compound; case; theory; result
the product complex of the gas-phase ligand exchange SiH2I2 + Al(C2H5)3 → SiH2ICH2CH3 + Al(C2H5)2I; singlet; ωB97X-D3(BJ); "Si-I distance (bond that the reaction breaks) 3.91 Å; Si-I Mayer bond order (bond that the reaction breaks) 0.03; Al-C distance (bond that the reaction breaks) 4.12 Å; Al-C Mayer bond order (bond that the reaction breaks) 0.00; Si-C distance (bond that the reaction forms) 1.86 Å; Si-C Mayer bond order (bond that the reaction forms) 1.10"
encounter complex of SiH2I2 and GeH2 preceding the gas-phase insertion that yields GeH2ISiH2I; multiplicity = 1; ωB97X-D3(BJ); "Si-I distance (bond that the reaction breaks) 2.44 Å; Si-I Mayer bond order (bond that the reaction breaks) 1.03; Si-Ge distance (bond that the reaction forms) 3.57 Å; Si-Ge Mayer bond order (bond that the reaction forms) 0.08; Ge-I distance (bond that the reaction forms) 2.82 Å; Ge-I Mayer bond order (bond that the reaction forms) 0.47"
the gas-phase protolysis SiH(N(CH3)2)3 + HI → SiI(N(CH3)2)3 + H2; -; ωB97X-D3(BJ); "Si-I distance (new bond in the first product) 2.49 Å; Si-I Mayer bond order (new bond in the first product) 1.04; Hirshfeld charge on the Si in the first product 0.42 e; H-H distance (new bond in the second product) 0.76 Å; H-H Mayer bond order (new bond in the second product) 1.00"